At the r²SCAN+rVV10 level, ScTe₅ (space group No. 63) shows a colour CIELAB (L*) of 74, a colour CIELAB (a*) of 1, a colour CIELAB (b*) of 11 and a colour CIELAB (C*) of 11.
According to r2SCAN, Y₂NiAg (space group No. 123) has a colour CIELAB (L*) of 72, a colour CIELAB (a*) of -2, a colour CIELAB (b*) of 6 and a colour CIELAB (C*) of 6.
According to r2SCAN, PrRu₂Ge₂ (space group No. 139) has a colour CIELAB (L*) of 73, a colour CIELAB (a*) of 2, a colour CIELAB (b*) of 7 and a colour CIELAB (C*) of 7.
At the r2SCAN level, ErPdGa (space group Pnma) shows a colour CIELAB (L*) of 79, a colour CIELAB (a*) of 3, a colour CIELAB (b*) of 12 and a colour CIELAB (C*) of 13.